Computed values

## WPt2Ni2 (C2/m), (001) surface, 8.6 Å film
r2SCAN+rVV10 results
remark: doubtful: it includes the strain energy of another functional's geometry
specific surface energy: 2.96 J m⁻²

## rhombohedral B4PAsSb2 (R3m, No. 160), (11-20) face, thickness t = 8.7 Å
r2SCAN meta-GGA results
specific surface energy: 1.22 J m⁻²

## orthorhombic ZrInSn (Cmcm, No. 63), (0 0 1) face, thickness t = 4.2 Å
DFT-LDA results
remark: doubtful: it includes the strain energy of another functional's geometry
specific surface energy: 1.23 J m⁻²

## orthorhombic Zr2Ru3PdSi3 (Amm2, No. 38), (0 1 0) face, thickness t = 21.7 Å
optPBE-vdW results
remark: doubtful: it includes the strain energy of another functional's geometry
specific surface energy: 2.31 J m⁻²

## cubic Pt3Al (Pm-3m, No. 221), (3 1 1) face, thickness t = 5.8 Å
MACE-MPA-0 (machine-learned potential) results
remark: doubtful: the cells may differ in a second way, such as a distortion that only some of them made, so their differences needn't come from the stated change
specific surface energy: 1.89 J m⁻²

## orthorhombic Zr3ZnO (Cmcm, No. 63), (1 1 0) face, thickness t = 6.5 Å
DFT-LDA results
remark: doubtful: it includes the strain energy of another functional's geometry
specific surface energy: 2.26 J m⁻²

## trigonal MgAgCl3 (P-31m, No. 162), (10-10) face, thickness t = 11.4 Å
DFT (PBEsol) results
specific surface energy: 0.25 J m⁻²

## monoclinic Ba2Ir3O8 (C2/m, No. 12), (1 1 0) face, thickness t = 5.6 Å
SG4 results
remark: doubtful: it includes the strain energy of another functional's geometry
specific surface energy: 0.70 J m⁻²

## ScAu (Pm-3m), (110) surface, 19.0 Å film
HSEsol results
remark: doubtful: it includes the strain energy of another functional's geometry
specific surface energy: 1.33 J m⁻²

## orthorhombic Sr3Al2Ge2 (Immm, No. 71), (0 1 0) face, thickness t = 7.2 Å
DFT (PBEsol) results
specific surface energy: 0.90 J m⁻²

## hexagonal dipotassium ditelluride (P63/mmc, No. 194), (11-20) face, thickness t = 13.9 Å
DFT-LDA results
remark: doubtful: it includes the strain energy of another functional's geometry
specific surface energy: 0.33 J m⁻²

## tetragonal Ti5Pd3 (P4/mmm, No. 123), (1 1 0) face, thickness t = 8.2 Å
SevenNet-0 (machine-learned potential) results
specific surface energy: 1.51 J m⁻²